Simulation summary

When the nonpolar orthorhombic Pbcn polymorph of HfO₂ (unstrained) is calculated with r²SCAN+rVV10, the mean Bader charge of Hf is 2.74 e and the mean Bader charge of O is -1.37 e.